According to harmonic transition-state theory on RPBE//rev-vdW-DF2, the reaction Mo((CH3)3CN)2Cl2* → Mo(CH3C(CH2)(CH3)N)((CH3)3CN)Cl2* + H* on Mo(110) precovered with 9.1 NH per nm² (surface cell area 1.75 nm²) (remark: the layer rearranges into a higher form than its reference, and a lower one may exist; the layer has a lower arrangement that the search missed; may be too fast, as any rise to the separated fragments isn't counted; the reactant is unbound in this method, so this means little) has a decadic logarithm of the forward rate coefficient in s⁻¹ at 200 °C of 0.8, a decadic logarithm of the forward rate coefficient in s⁻¹ at 300 °C of 2.9 and a decadic logarithm of the forward rate coefficient in s⁻¹ at 400 °C of 4.4. According to HSE06 hybrid DFT, the complex formed by substitutional zirconium on the silicon site and substitutional boron on the silicon site in quartz (SiO2) [P3221] (lowest formation energy configuration for each q) (remark: the supercell may bias an open shell's anisotropy; it may have changed its form; not checked against measurements) has a formation energy at +2% (001) biaxial strain relative to the unstrained crystal, q = 0 of -43 meV. According to r2SCAN ΔSCF on r2SCAN+rVV10 geometries, an O atom (bonded to Mo, and to Hf of the surface) of intact adsorbed MoO2Cl2 on hydroxylated monoclinic HfO2(001), with 7.6 bridging OH per nm² (coverage 0.95 per nm²) (remark: its lab check passed, but had no case like this) has an O 1s binding energy (referenced to the vacuum level of the adsorbate-free surface, calibrated to one measured line) of 536.12 eV, a XPS chemical shift of O 1s from the substrate component of 0.82 eV, an initial-state term of ΔEB(O 1s) relative to the substrate line of 1.15 eV and a core-hole screening contribution to the O 1s BE shift relative to the substrate signal of -0.33 eV. According to LAK on r2SCAN geometries, a Ga atom (bonded to 4 O; 3.81 Å from the defect) at interstitial H (charge +1; as a hydroxyl; nearest metals Ga at 2.5 Å, Ga at 2.6 Å, In at 2.8 Å, Ga at 2.8 Å and In at 2.9 Å) in amorphous In-Ga oxide (In:Ga = 1:5) (remark: such values missed their lab check; a learned potential made the glass; the sign means little, as η is near 1) has a quadrupole interaction constant C_Q of the ⁷¹Ga nucleus of -16.0 MHz. According to HSE06 on r2SCAN geometries, a Zn atom (bonded to 4 O; 2.67 Å from the defect) at interstitial H (charge -1; as H on metal; nearest metals Zn at 1.6 Å, Ga at 1.9 Å, Ga at 2.7 Å, Zn at 2.7 Å and Zn at 3.6 Å) in amorphous 1:3:2 indium-gallium-zinc oxide (remark: such values missed their lab check; a learned potential made the glass; usually not the lowest form at this charge; the sign means little, as η is near 1) has a ⁶⁷Zn quadrupole coupling constant (C_Q) of -18.0 MHz. According to r2SCAN+rVV10, F on Se's site in free-standing monolayer SnSe (puckered) (remark: one charge is never the lowest in HSE06 (negative U); such values missed their lab check) has a transition level ε(+/0) measured from the VBM of 1.03 eV, a transition level ε(+/0) measured down from the CBM of 0.36 eV, an absolute (+1/0) transition level (vacuum level = 0) of -3.63 eV, a transition level ε(0/-) measured from the VBM of 0.86 eV, a transition level ε(0/-) measured down from the CBM of 0.53 eV and an absolute (0/-1) transition level (vacuum level = 0) of -3.80 eV. At the PBEsol ΔSCF on r2SCAN+rVV10 geometries level, an N atom (in C8H25HfN4; bonded to H, 2 C and Hf; donating an H bond to N) of reacted Hf(NMe2)4 (turned into C8H25HfN4 (with H from the slab, on F)) on GaN(10-10), with one F on each top Ga and one H on each top N (coverage = 1.01/nm2) (remark: its lab check passed, but had no case like this; other products may be lower) shows a N 1s binding energy (referenced to the vacuum level of the adsorbate-free surface, calibrated to one measured line) of 405.38 eV and a XPS chemical shift of N 1s from the substrate component of 1.54 eV. At the ωB97M-V/SMD//B3LYP-D4 level, the wet-etch step in which aqueous OH⁻ breaks the In-O bond of the In2O3 cluster model InCl2(H2O)-OIn(OH)2(H2O) (microsolvated by 3 additional H2O, c(etchant) = 1 mol/L, bond hydrolysis) (remark: this method missed its lab check; the metal has fewer neighbors than in many solids, so may react far more easily than its film; the metal may hold too few waters; ωB97M-V's barriers on metals are below measured ones; forms with a further bridge, which can be much lower, were left out) shows a gas-phase ΔEel part of the activation Gibbs energy at 25 °C of 43.3 kJ mol⁻¹, a ΔΔG‡_solv (continuum model, 25 °C) of -8.3 kJ mol⁻¹, a zero-point energy contribution to the Gibbs free energy of activation at 25 °C of -4.8 kJ mol⁻¹, a thermal correction to ΔH‡ at 25 °C (ZPE not included) of 0.0 kJ mol⁻¹ and a −TΔS contribution to ΔG‡ at 25 °C of -1.4 kJ mol⁻¹. According to LAK on r2SCAN geometries, a Ga atom (bonded to 6 O at 1.89 to 2.08 Å) in amorphous In-Ga oxide (In:Ga = 1:2) (defect-free, quenched sample 8) (remark: such values missed their lab check; a learned potential made the glass; the sign means little, as η is near 1) has a quadrupole interaction constant C_Q of the ⁷¹Ga nucleus of 10.0 MHz. At the r2SCAN+rVV10 level, one N2 molecule in amorphous La2Si2O7 (at one cell's bottleneck, centred 1.74 Å from the nearest atom of the undisturbed glass, closest contact N to O 2.43 Å) (remark: not checked against measurements; a learned potential made the glass; bonds of the glass change; what the saddle joins is unconfirmed; a lower path may be missing; the top is approximate, as no saddle converged) shows an energy barrier for permeation from the gas phase to the highest saddle point on the most favourable path through the glass of 2.43 eV, an activation energy for diffusion, from the most stable site to the top of the easiest path through the glass of 2.67 eV and a ΔZPE (permeation barrier) of 0.07 eV. At the PBEsol ΔSCF on HSE06 geometries level, an added Al atom (bonded to 6 O at 1.84 to 2.23 Å; 6.5 Å into the amorphous In3GaZn2O8 from the interface) at Al on In's site with added H (charge +1; 6.9 Å into the amorphous In3GaZn2O8 from the interface) in a stack of amorphous In3GaZn2O8 with an amorphous Al2O3 overlayer (remark: atoms' shifts narrowly missed their lab check; one small model of the interface; includes this model's interface dipole) shows an Al 2p peak position (binding energy, amorphous In3GaZn2O8 VBM at zero, calibrated to one experimental peak) of 72.99 eV. According to r2SCAN meta-GGA, an O atom (bonded to 2 In and 1 Zn; 3.25 Å from the defect) at an O vacancy with one H 6.0 Å away (charge -1; as H on metal; the missing O was bonded to 1 In and 2 Ga; the metals nearest to the vacant site are In at 2.0 Å, Zn at 2.3 Å, Ga at 2.5 Å, Ga at 3.0 Å and In at 3.1 Å) in amorphous 2:3:1 indium-gallium-zinc oxide (remark: not checked against measurements; a learned potential made the glass; it may ionize in a larger cell; metals trap two of the electrons, and in HSE06 such forms are almost never as stable as charge +1; without the cell's charged background, about 0.2 eV higher per unit of positive charge; with the core hole its sign may differ) has an O 1s XPS binding energy shift (initial-state approximation) referenced to the mean of all O sites in the defect-free film of -0.37 eV and an initial-state O 1s core-level shift (CLS) from the same atom's binding energy in the pristine structure of -0.27 eV. According to r2SCAN meta-GGA, MgZnO2, Pmc2₁ phase, with 12.5% of Mg replaced by Hf (2.6 × 10^21 cm^-3) (ordered (non-random) alloy, ordered array of neutral dopants, undoped-host r2SCAN cell, site point group Cs, SOC off) (remark: not checked against measurements; the host is distorted throughout the cell) has a shift caused by doping in the lowest of the levels split from the top of the valence band of -0.431 eV, a spectral weight w of the lowest-lying state split from the VB edge of 28 %, an Ev(doped) − Ev(undoped) for the second-lowest sublevel of the split edge of -0.051 eV and a spectral weight carried by the second-lowest component of the split valence band maximum of 46 %. At the HSE06 on r2SCAN+rVV10 geometries level, 2H-MoSe2 (P63/mmc) with W on 4.17% of the Mo sites (6.7×10²⁰ cm⁻³) (bulk layered crystal, periodic array of neutral dopants, at the undoped r2SCAN+rVV10 lattice, no spin-orbit coupling) (remark: not checked against measurements) shows a number of itinerant carriers in the host bands per dopant of 0.00, a calculated band gap of the pristine host of 1.388 eV and a calculated lowest unoccupied minus highest occupied band energy in the doped supercell over the k-point set of 1.390 eV. At the harmonic transition-state theory on RPBE//rev-vdW-DF2 level, the decomposition of Ni(PF3)4* to Ni(PF3)3* + PF3* on PF3-covered Al/Ni-terminated NiAl(110) at 1.8 PF3/nm² (surface cell area 1.64 nm²) (remark: may be too fast, as any rise to the separated fragments isn't counted; the reactant is unbound in this method, so this means little) shows a decadic logarithm of the forward rate coefficient in s⁻¹ at 200 °C of 1.4, a decadic logarithm of the forward rate coefficient in s⁻¹ at 300 °C of 3.6 and a decadic logarithm of the forward rate coefficient in s⁻¹ at 400 °C of 5.2. According to HSE06 on r2SCAN geometries, a Ga atom (bonded to 5 O; 3.74 Å from the defect) at interstitial H (charge +1; as a hydroxyl; nearest metals In at 2.6 Å, In at 2.6 Å, In at 2.6 Å, Zn at 2.7 Å and Zn at 3.0 Å) in a-InGaZnO4 model prepared by cooling at 3 K/ps (remark: such values missed their lab check; a learned potential made the glass) has a quadrupole interaction constant C_Q of the ⁷¹Ga nucleus of -16.2 MHz.